First-principles data

With MACE-MPA-0 (machine-learned potential), we obtain for Mo$_{2}$HfC$_{2}$Si (P3m1, trigonal) a G$_{H}$ of 84.03 GPa, a VRH Young's modulus of 220.4 GPa, a C$_{11}$ of 329.6 GPa, a C$_{12}$ of 144.8 GPa, a C$_{13}$ of 140.3 GPa and a C$_{33}$ of 257.2 GPa.
With PET-MAD-S 1.6 (machine-learned potential), we obtain for NbB2 (P6/mmm) (on the lattice of VB2) a G$_{H}$ of 330.3 GPa, a VRH Young's modulus of 824.3 GPa, a C$_{11}$ of 904.0 GPa, a C$_{12}$ of 321.6 GPa, a C$_{13}$ of 394.6 GPa and a C$_{33}$ of 876.5 GPa. When unstrained NbB2 (ε, AlB2 type, P6/mmm) is measured, the Young's modulus is 637 GPa.
Calculations on Al$_{3}$LuC$_{3}$ (P6$_{3}$/mmc, hexagonal) with PBEsol yield a G$_{H}$ of 145.8 GPa, a VRH Young's modulus of 340.6 GPa, a C$_{11}$ of 375.1 GPa, a C$_{12}$ of 95.12 GPa, a C$_{13}$ of 69.76 GPa and a C$_{33}$ of 326.9 GPa.
With SevenNet-0 (machine-learned potential), we obtain for YbZrS2F2 (P4mm) a G$_{H}$ of 46.49 GPa, a VRH Young's modulus of 122.2 GPa, a C$_{11}$ of 164.9 GPa, a C$_{12}$ of 66.41 GPa, a C$_{13}$ of 85.13 GPa and a C$_{33}$ of 186.5 GPa.